First-principles data

compound & system & method & remark & result \\
\hline
S-covered Cu(100) at a coverage of 3.9 S atoms/nm², starting from the clean surface & 1.01 nm² slab cell & r2SCAN+rVV10 & - & average Bader charge on added S atoms coordinated to 4 Cu -0.68 e; r(S-Cu), average bond length for added S atoms bonded to 4 Cu 2.252 angstrom \\
diamond(111), with one H on each top C atom, after replacing 13.7 H per nm² by F & 0.88 nm² slab cell & r2SCAN+rVV10 & - & average Bader charge on added F atoms coordinated to 1 C -0.64 e; r(F-C), average bond length for added F atoms bonded to 1 C 1.376 angstrom \\
hydroxylated α-Al2O3(1-102), with 4.1 terminal OH and 4.1 bridging OH per nm², after adsorbing 1.6 HCl per nm² & 1.22 nm² slab cell & r2SCAN+rVV10 & the starting surface has a lower form & average Bader charge on added Cl atoms coordinated to 1 Al -0.81 e; r(Cl-Al), average bond length for added Cl atoms bonded to 1 Al 2.292 angstrom \\
initially bare Ir(100), after adsorbing 6.8 S per nm² & 1.18 nm² cell & r2SCAN+rVV10 & - & average Bader charge on added S atoms coordinated to 4 Ir -0.30 e; r(S-Ir), average bond length for added S atoms bonded to 4 Ir 2.387 angstrom \\
SrO-terminated (001) face of tetragonal SrTiO$_{3}$, bare to begin with, after each of 0.8 O per nm² is replaced by 2 Cl & 1.21 nm² slab cell & r2SCAN+rVV10 & - & mean q$_{Bader}$(Cl) for added Cl bonded to 4 Sr and 1 Ti -0.84 e; mean Cl-Ti bond length for added Cl bonded to 4 Sr and 1 Ti 3.086 angstrom; average Cl–Sr bond distance of added Cl atoms bonded to 4 Sr and 1 Ti 3.099 angstrom \\
initially bare Si-Co-Si-trilayer-terminated CoSi$_{2}$(111) after adsorption of 24.6 O per nm² & 1.10 nm² slab cell & r2SCAN+rVV10 & a rebuilt layer, which a real surface needn't reach; the slab may be too thin & average Bader charge on added O atoms coordinated to 2 Si -1.67 e; r(O-Si), average bond length for added O atoms bonded to 2 Si 1.614 angstrom \\
4H-SiC(0001), with one H on each top Si atom, after replacing 1.0 H per nm² by Cl & 0.98 nm² cell & r2SCAN+rVV10 & on the hexagonally stacked one of this polytype's two terraces & average Bader charge on added Cl atoms coordinated to 1 Si -0.79 e; r(Cl-Si), average bond length for added Cl atoms bonded to 1 Si 2.073 angstrom \\